Computed values

| compound | space group | functional | average nearest-neighbor distance around Cu (CN = 11) [angstrom] | average nearest-neighbor distance around Pd (CN = 11) [angstrom] |
|---|---|---|---|---|
| monoclinic SnIn$_{2}$PdCu$_{5}$Sb | Pm | DFT-r2SCAN | 2.775 | 2.803 |